formula, symmetry, case, observed, functional, remark, electron work function [eV]
hexagonal Co1 Ni2 Ru1(11-20), P-6m2, 6.4 Å thick film, -, HSE06, "doubtful: the run may have ended in a false, metastable or unconverged electronic or spin state", 4.4
hexagonal Ga4 Ge2 Sc3(10-10), P-62m, 11.9 Å thick film, -, PBEsol, -, 3.6
Au3Ag2Sn2, C2/m, "(001) surface, 12.7 Å film", -, HSE06, -, 4.6
LaNi9In2, P4/mbm, "(100) surface, 12.3 Å film", -, r²SCAN, -, 4.5
orthorhombic In1 N1 Sc2(0 0 1), Cmcm, 4.5 Å thick film, -, MS1, -, 3.1
monoclinic CoPS (cobalt phosphosulfide), P2_1/c, "(1 1 0) surface, 11.3 Å thick film", -, vdW-DF3-opt1, -, 5.1
tetragonal Ga1 Ni5 Se2, I4/mmm, "sheet, 2 monolayers", -, r²SCAN, -, 4.9
tetragonal Ag1 Au1 In1(1 1 0), I4mm, 9.0 Å thick film, -, HISS, doubtful, 4.3
tetragonal Al4 Co2 Cu1(1 0 1), I4/mmm, 11.0 Å thick film, -, r²SCAN, -, 4.2
Cs2 F6 Tl1 V1, -, "(110) film, thickness ≈ 13 Å", -, PBEsol, -, 3.1
hexagonal Ge1 La1 Rh1(11-20), P6_3/mmc, 6.4 Å thick film, -, HSEsol, -, 3.5
Cr1 Rh2, -, "(010) film, thickness ≈ 14 Å, indexed as {10-10} in the underlying hexagonal cell, Ir substituted for the outermost Rh", -, vdW-DF3-opt2, -, 5.7
tetragonal Ir4 Pd1 Sc5(1 1 0), P4/mmm, 4.5 Å thick film, -, LDA, -, 3.6
Hf1 Pd2 Pt1, -, "(100) film, thickness ≈ 10 Å, indexed as {110} in the underlying tetragonal cell", -, vdW-DF3-opt1, -, 4.6
Ta2NbGa2, P4/mbm, "(100) surface, 13.7 Å film", -, LDA, -, 4.6
tetragonal Co5 Cr1 Ga4(1 1 0), P4/mmm, 4.0 Å thick film, -, PBEsol, -, 4.7
hexagonal C1 Mg1 Ti2(10-10), P6_3/mmc, 13.3 Å thick film, -, PBEsol, -, 3.2
tetragonal Ag1 Ba5 Zn4(1 0 1), P4/mmm, 11.8 Å thick film, -, optB88-vdW, -, 1.3
NiAs-type CoS, P63/mmc, "(10-10) surface, 11.4 Å film", "CoS (P63/mmc): work function 4.21 eV (powder, UPS)", LDA, -, 5.4
Hf1 Mg2 Zn3, -, "(101) film, ~12 Å slab cut parallel to {310} of the cubic parent structure, with Ca occupying the outermost Mg sites", -, HSE12+SOC, -, 3.3
tetragonal Au1 Pd1 Sc2(1 1 0), P4/mmm, 7.0 Å thick film, -, r²SCAN, -, 3.5
rhombohedral Bi2 Sb2 Te3(11-20), R-3m, 4.4 Å thick film, -, rSCAN, doubtful, 4.3
Au1 Ga2 In1 La1, -, "(100) film, thickness ≈ 9 Å, indexed as {100} in the underlying tetragonal cell, Tl substituted for the outermost Ga", -, MS-B86bl, -, 3.9
RuPtZnAl, F-43m, "(110) surface, 4.2 Å film", -, HSE06, -, 4.7